bare Co(0001), reaction MoCl5 → MoCl5* (between the inhibitors) at a full inhibitor layer of acetylacetone (enol) (bound by Hacac → C5H7O2* + ½ H2; 2.7 per nm²), 1.47 nm² cell by rev-vdW-DF2//r²SCAN+rVV10 (remark: not checked against measurements; other bonds change too; the inhibitors move aside, over an unknown barrier) => reaction energy before product desorption, relative to the separated reactants -1.17 eV
Ru(EtCp)2 adsorbed on bare amorphous InGaZnO4, intact molecule, surface coverage 0.86 nm^-2 by ωB97M-V//r²SCAN+rVV10 (remark: not checked against measurements; one small patch, and a learned potential made the glass; a bond of the surface opens) => Ead (negative values indicate attraction to the surface) -1.75 eV